non-crystalline InGaZnO4, Ga atom (bonded to 4 O; 3.12 Å from the defect) at interstitial H (charge -1; as H on metal; nearest metals In at 1.9 Å, Ga at 2.0 Å, Zn at 2.6 Å, Ga at 3.1 Å and Zn at 3.4 Å)
functional: r²SCAN
remark: such values missed their lab check; a learned potential made the glass; usually not the lowest form at this charge
nuclear quadrupole coupling constant C_Q of ⁷¹Ga: 22.4 MHz
η (EFG): 0.09